Simulation summary

DFT (PBEsol) run on tetragonal CSi2 in I41/amd finished: volume = 12.9 Å³/atom
MACE-MPA-0 (machine-learned potential) run on hexagonal CsZnAs in P-6m2 finished: bulk modulus = 25 GPa
DFT (PBEsol) run on tetragonal Ti3HfCN3 in P4mm finished: lowest optical phonon at the zone centre (negative if imaginary) = 137.0 cm⁻¹, resistivity from phonons at 300 K (in the basal plane) = 22.32 μΩ cm, resistivity from phonons at 300 K (along c) = 43.37 μΩ cm, electron-phonon coupling constant λ = 0.687, electrons' mean free path at 300 K = 3.736 nm
rev-vdW-DF2 run on HfSe2 in R-3m finished: volume = 25.6 Å³/atom
PET-MAD-S 1.6 (machine-learned potential) run on MgAgTe2 in Amm2 finished: lowest optical phonon at the zone centre (negative if imaginary) = 51.78 cm⁻¹
DFT (r2SCAN) run on tetragonal YNiP2 in I-4m2 (remark: without LO-TO splitting) finished: highest zone-center phonon = 369 cm-1
DFT (PBEsol) run on trigonal Ag2In2Sb in P-3m1 finished: lowest optical phonon at the zone centre (negative if imaginary) = 56.52 cm⁻¹
r2SCAN+rVV10 run on AlSiS in R-3m, +1.5% biaxial strain in the (0001) plane finished: volume = 21.8 Å³/atom
vdW-DF3-opt2 run on hexagonal Hf3In3Al2 in P-62m finished: formation energy = -0.20 eV/atom
r2SCAN+D3(BJ)-ATM run on Mg3ZnSTe3 in R3m finished: lowest optical phonon at the zone centre (negative if imaginary) = 60.13 cm⁻¹, mean electronic relative permittivity = 5.326, long-wavelength refractive index (mean over directions) = 2.308, birefringence (extraordinary less ordinary index) = -0.037
optB88-vdW run on tetragonal Ba2SrNa in P4mm finished: volume = 52.6 Å³/atom
DFT (PBEsol) run on monoclinic SrBi2O4 in C2/m finished: volume = 18.7 Å³/atom
DFT (PBEsol) run on rhombohedral Na4RaP2 in R-3m, -3% uniaxial deformation along [1-100], cell otherwise fixed (remark: without LO-TO splitting) finished: highest zone-center phonon = 261 cm-1
AM05 run on rhombohedral RbTlSe in R3m finished: electron effective mass = 0.59 m_e
hybrid DFT (HSE06) run on tetragonal HfPd2Ag in I4/mmm finished: density of states within about 0.2 eV of the Fermi level = 0.307 states/eV per atom, mean Fermi velocity = 6.653 10⁵ m/s
DFT (r2SCAN) run on trigonal Mo2N in P-31m, using the Ta2N cell parameters finished: lowest optical phonon at the zone centre (negative if imaginary) = 121.3 cm⁻¹
DFT (PBEsol) run on tetragonal CaIrSn3 in I4mm finished: formation energy = -0.42 eV/atom
PBEsol+D3(BJ) run on cubic perovskite CsHgF3 finished: electron effective mass = 0.34 m_e
optPBE-vdW run on trigonal SrMg2H6 in P-31m, (11-20)-plane biaxial strain: -2.25%, cell clamped out of plane (remark: without LO-TO splitting) finished: highest zone-center phonon = 1384 cm-1
DFT (PBEsol) run on orthorhombic MnCoNi4 in Pmm2, P = 10 GPa finished: density of states within about 0.2 eV of the Fermi level = 1.429 states/eV per atom, spin polarisation near the Fermi level = -4.83 %, largest spin moment on one atom = 1.630 μB
DFT (r2SCAN) run on Pd2AuSn2 in C2/m finished: lattice constant a = 7.888 Å, lattice constant b = 4.552 Å, lattice constant c = 5.507 Å, density = 10.87 g/cm³, mean distance to the nearest neighbour = 2.744 Å, mean distance from Au to its 6 nearest neighbours = 2.812 Å
HSE12s run on cubic Si4GeC3 in P-43m finished: density of states within about 0.4 eV of the Fermi level = 0.100 states/eV per atom, energy of mixing from SiC and SiGe in the F-43m structure = 459.2 meV/atom
DFT (r2SCAN) run on tetragonal ZrVNi2Ge4 in P4mm finished: density of states within about 0.2 eV of the Fermi level = 0.449 states/eV per atom, spin polarisation near the Fermi level = -28.89 %, largest spin moment on one atom = 0.970 μB
hybrid DFT (HSE06) run on CoNiAg in I4mm (remark: doubtful: the cell isn't fully relaxed) finished: formation energy = 0.08 eV/atom
DD-RSH-CAM run on Li2AgBiS4 in I-42m finished: calculated band gap = 1.50 eV
hybrid DFT (HSE06) run on orthorhombic ordered Mg0.5Hg0.5Se in Pmn21 finished: lattice constant a = 4.304 Å, lattice constant b = 8.541 Å, lattice constant c = 6.061 Å, density = 5.706 g/cm³, mean distance to the nearest neighbour = 2.602 Å, mean distance from Se to its 4 nearest neighbours = 2.626 Å
DFT (PBEsol) run on orthorhombic Ti3Ta3Si4 in Amm2 finished: elastic Debye temperature = 496.5 K
OFR2 run on tetragonal HfPb2 in P4/nmm finished: volume = 25.3 Å³/atom
r2SCAN+rVV10 run on HfTe2Se in P21/m finished: density of states within about 0.4 eV of the Fermi level = 0.228 states/eV per atom
PBE0 run on tetragonal MgZn2S2Se in I-4m2, shear strain of +2.25% between the [110] and [001] directions finished: calculated smallest direct gap = 3.740 eV, energy relative to the unstrained cell = 1.327 meV/atom, shear stress = 0.861 GPa
hybrid DFT (HSE06) run on Pd2Ge in I4/mmm finished: calculated band gap = 0.00 eV
MACE-MPA-0 (machine-learned potential) run on rhombohedral MgHgZn3S5 in R3m finished: volume = 22.1 Å³/atom